{"compound": "RuZr2ThBa24O32", "space_group": "P4/mmm", "method": "DFT (r2SCAN)", "net magnetization [μB per atom]": 0.07}
{"compound": "Sc6HfC2N10", "space_group": "C2/m", "method": "DFT (r2SCAN)", "net magnetization [μB per atom]": 0.00}
{"compound": "BeSiAs2", "space_group": "Pna21", "method": "r²SCAN+rVV10", "net magnetization [μB per atom]": 0.00}
{"compound": "Sn3O2F2", "space_group": "P21/c", "method": "r²SCAN+rVV10", "net magnetization [μB per atom]": 0.00}
{"compound": "InBi8Ag7Cs16Br48", "space_group": "I4", "method": "HSEsol", "net magnetization [μB per atom]": 0.00}
{"compound": "ordered Ag5Ga0.5Al2.5F14", "space_group": "P4/m", "method": "r²SCAN+rVV10", "net magnetization [μB per atom]": 0.00}
{"compound": "Zr3SrC2N2", "space_group": "R-3m", "method": "DFT (r2SCAN)", "net magnetization [μB per atom]": 0.00}
{"compound": "Ga2InN3", "space_group": "Cmc21", "method": "HSEsol", "net magnetization [μB per atom]": 0.00}
{"compound": "Ag21Hg3Si7BO32", "space_group": "R3", "method": "DFT (r2SCAN)", "remark": "the magnetic order is undecided", "net magnetization [μB per atom]": 0.09}
{"compound": "Ga16NiCa7Se16S16", "space_group": "P2", "method": "r²SCANh", "net magnetization [μB per atom]": 0.00}
{"compound": "Al8ZnPt4Ni6Ti", "space_group": "P4mm", "method": "DFT (r2SCAN)", "net magnetization [μB per atom]": 0.00}
{"compound": "SnSc2Te", "space_group": "P4/nmm", "method": "DFT (r2SCAN)", "net magnetization [μB per atom]": 0.00}
{"compound": "Na3BiO4", "space_group": "P2/c", "method": "DFT (r2SCAN)", "net magnetization [μB per atom]": 0.00}
{"compound": "Ca2CdInOHS4", "space_group": "P-3m1", "method": "HSEsol", "net magnetization [μB per atom]": 0.00}
{"compound": "Pd9La8Se12", "space_group": "I-42d", "method": "DFT (r2SCAN)", "net magnetization [μB per atom]": 0.00}
{"compound": "V3Al2Na3O12", "space_group": "Ia-3d", "method": "DFT (r2SCAN)", "net magnetization [μB per atom]": 0.00}